crystal & symmetry & method & result \\
\hline
Mn2Fe4Ga2C & P4/mmm & DFT-r2SCAN & optical reflectivity R at 450 nm 45 %; optical reflectivity R at 550 nm 53 %; optical reflectivity R at 633 nm 56 %; optical reflectivity R at 650 nm 57 % \\
CaAg$_{2}$Au$_{9}$ & R$\bar{3}$m & DFT-r2SCAN & Ag 4d orbital occupancy per atom 9.9; centre of gravity of the occupied Ag 4d states with respect to the Fermi energy -4.17 eV; Au 5d orbital occupancy per atom 9.8; centre of gravity of the occupied Au 5d states with respect to the Fermi energy -4.54 eV \\
ScAg2Au & Pmmn & DFT-r2SCAN & N(E$_{F}$) including spin-orbit coupling 0.39 per eV per atom \\
RbNaBr$_{2}$ & R$\bar{3}$m & r²SCAN+rVV10 & effective hole mass parallel to the ab plane 3.5 m_e; c-axis hole effective mass 3.1 m_e \\
LiCoSe2 & P-3m1 & DFT-HSE06 & calculated direct band gap 1.74 eV; calculated band gap with SOC 1.07 eV \\
C$_{12}$H$_{16}$CdK$_{2}$N$_{12}$O$_{16}$ & C2/m & r²SCAN+rVV10 & nearest-neighbour bond length d(O–H) 0.98 Å; nearest-neighbour bond length d(N–H) 1.03 Å; nearest-neighbour bond length d(C–O) 1.22 Å; nearest-neighbour bond length d(C–N) 1.35 Å; nearest-neighbour bond length d(Cd–N) 2.30 Å; nearest-neighbour bond length d(K–O) 2.78 Å \\
Fe$_{6}$O$_{5}$F$_{7}$ & P1 & r²SCAN+U shifted to the HSE06 gap & long-wavelength limit of the optical refractive index n$_{∞}$ 2.02; clamped-ion dielectric permittivity ε(∞) 4.09; 589 nm refractive index 2.06; birefringence in the long-wavelength limit 0.267; birefringence Δn at 589 nm 0.306; photon energy at which the direct absorption coefficient reaches 1 μm⁻¹ 1.80 eV \\
ZrRhAl$_{5}$ & P4/mmm & DFT-r2SCAN & nearest-neighbour bond length d(Rh–Al) 2.50 Å; minimum Al–Al interatomic distance 2.73 Å; nearest-neighbour bond length d(Zr–Al) 2.90 Å \\
YRu4Sb12 & Im-3 & DFT-r2SCAN & atomic volume 23.8 Å³ per atom \\
CuMnInTe$_{3}$ & Cm & DFT-HSE06 & calculated direct band gap 1.56 eV; calculated band gap with SOC 1.46 eV \\
Sc$_{7}$CBr$_{12}$ & R3 & r²SCAN+rVV10 & shear modulus 23.8 GPa; Young's modulus (Y) 57.5 GPa; Poisson's ratio (μ) 0.21; theoretical density 4.35 g/cm³; bulk modulus 32.7 GPa; Ranganathan–Ostoja-Starzewski anisotropy index 0.02 \\
Sc$_{2}$RuAg & P4/mmm & DFT-r2SCAN & shear modulus 44.8 GPa; Young's modulus (Y) 118 GPa; Poisson's ratio (μ) 0.32; theoretical density 6.83 g/cm³; bulk modulus 104 GPa; Ranganathan–Ostoja-Starzewski anisotropy index 0.49 \\
Ba2InTiS5 & Cmc21 & r²SCAN+rVV10 & separation of the two highest valence bands in the VBM spin channel 1.42 eV \\
LiVO2(TeO3) & P212121 & DFT-r2SCAN & V 3d orbital occupancy per atom 2.9; centroid of the occupied V 3d PDOS (E$_{VBM}$ = 0) -3.29 eV; Te 5s orbital occupancy per atom 1.4; centroid of the occupied Te 5s PDOS (E$_{VBM}$ = 0) -7.76 eV; Te 5p orbital occupancy per atom 1.8; centroid of the occupied Te 5p PDOS (E$_{VBM}$ = 0) -4.12 eV \\
ThMgIr$_{4}$ & F$\bar{4}$3m & DFT-r2SCAN & atomic volume 17.8 Å³ per atom \\
NbRh$_{2}$Pd$_{2}$ & Cmcm & DFT-r2SCAN & V$_{zz}$(Nb) -1.52 ×10²¹ V/m²; electric field gradient asymmetry η at the niobium nucleus 0.49; magnitude of C$_{Q}$(Nb) 11.8 MHz; maximum niobium nuclear quadrupole resonance (NQR) frequency 1.93 MHz \\